DFT results

| Formula | Space group | Theory | ⟨d_NN⟩ (Sn site, 4-fold coordination) [angstrom] |
|---|---|---|---|
| Ge5SnN8 | Pm, no. 6 | GGA-PBEsol | 1.991 |
| tin zinc cadmium oxide SnZn2CdO4 | Pm, no. 6 | GGA-PBEsol | 2.161 |
| Ge5Sn7 | Cm | GGA-PBEsol | 2.720 |
| MgZnSn2O6 | Cm | GGA-PBEsol | 2.047 |
| GeSn2N4 | P21/m, no. 11 | GGA-PBE | 2.046 |
| SnSiO4 | P21, no. 4 | GGA-PBEsol | 2.013 |
| HfSnO4 | P21/m | GGA-PBE | 2.085 |
| SnSi2O6 | C2, no. 5 | GGA-PBEsol | 1.938 |
| GeSnO4 | P21, no. 4 | GGA-PBE | 1.964 |
| tin silicide Sn3Si5 | Cm, no. 8 | GGA-PBEsol | 2.616 |
| magnesium tin oxide MgSn3O4 | Cm, no. 8 | GGA-PBE | 2.424 |
| Ge7Sn | Cm | GGA-PBEsol | 2.589 |
| Ge3Sn | C2/m, no. 12 | GGA-PBE | 2.705 |
| Ge2SnN4 | Pm | r²SCAN | 2.009 |
| SnK2GeO4 | C2, no. 5 | GGA-PBEsol | 2.244 |
| SnO2 (tin(IV) oxide) | Cc, no. 9 | GGA-PBE | 1.967 |
| tin silicide SnSi | P21, no. 4 | GGA-PBEsol | 2.723 |
| SnCO4 | P2 | GGA-PBEsol | 2.009 |
| lead tin carbide Pb2Sn3C5 | C2, no. 5 | GGA-PBE | 2.206 |
| magnesium tin zinc oxide MgSn2ZnO4 | Pm, no. 6 | GGA-PBEsol | 2.401 |
| Sn2GeSiN4 | Cm, no. 8 | GGA-PBEsol | 2.442 |
| LiCaHSnO4 | P21 | GGA-PBEsol | 1.971 |
| tin silicide SnSi3 | C2, no. 5 | r²SCAN | 2.630 |